First-principles data

Q: What does r2SCAN+rVV10 give for one Ne atom in non-crystalline MgAl2O4 (at one cell's bottleneck, in a ring of 2 Al, 2 Mg and 4 O atoms, centred 1.2 Å from the nearest atom of the undisturbed glass, closest contact Ne to Mg 1.93 Å, at the transition state) (remark: a learned potential made the glass; bonds of the glass change)?
A: The harmonic wavenumber of the guest with the glass held still (highest mode) is 450 cm-1 and the harmonic wavenumber of the guest with the glass held still (2nd highest mode) is 320 cm-1.

Task: estimate the r2SCAN+rVV10 result for one N2 molecule in non-crystalline La2Si2O7 (solute at rest in its lowest-energy site in one amorphous cell, centred 2.28 Å from the nearest atom of the solute-free host, minimum solute–host separation r(N–O) = 2.63 Å) (remark: a learned potential made the glass; bonds of the glass change).
Answer: harmonic wavenumber of the guest with the glass held still (highest mode) 2470 cm-1, harmonic wavenumber of the guest with the glass held still (2nd highest mode) 270 cm-1, harmonic wavenumber of the guest with the glass held still (3rd highest mode) 210 cm-1, harmonic wavenumber of the guest with the glass held still (4th highest mode) 170 cm-1, harmonic wavenumber of the guest with the glass held still (5th highest mode) 160 cm-1 and harmonic wavenumber of the guest with the glass held still (6th highest mode) 110 cm-1

Task: estimate the r2SCAN+rVV10 result for one triplet O2 molecule in amorphous GeS2 (at one cell's lowest site, centred 3.28 Å from the nearest atom of the undisturbed glass, closest contact O to S 3.15 Å, at rest) (remark: a learned potential made the glass; the search can miss sites where the gas takes an electron or reacts).
Answer: harmonic wavenumber of the guest with the glass held still (highest mode) 1620 cm-1, harmonic wavenumber of the guest with the glass held still (2nd highest mode) 100 cm-1, harmonic wavenumber of the guest with the glass held still (3rd highest mode) 90 cm-1, harmonic wavenumber of the guest with the glass held still (4th highest mode) 60 cm-1, harmonic wavenumber of the guest with the glass held still (5th highest mode) 50 cm-1 and harmonic wavenumber of the guest with the glass held still (6th highest mode) 40 cm-1

Task: estimate the r2SCAN+rVV10 result for one NO molecule in SiO2 (amorphous, Si:OH = 6:1, model formula Si36O75H6) (transition state with closest guest–host pair O···H at 2.03 Å, in one cell's bottleneck centred 1.18 Å from the nearest atom of the glass without the guest) (remark: the glass is a bond-switching model; the search can miss sites where the gas takes an electron or reacts; what the saddle joins is unconfirmed; the top is approximate, as no saddle converged).
Answer: harmonic wavenumber of the guest with the glass held still (highest mode) 1930 cm-1, harmonic wavenumber of the guest with the glass held still (2nd highest mode) 240 cm-1, harmonic wavenumber of the guest with the glass held still (3rd highest mode) 200 cm-1, harmonic wavenumber of the guest with the glass held still (4th highest mode) 150 cm-1 and harmonic wavenumber of the guest with the glass held still (5th highest mode) 100 cm-1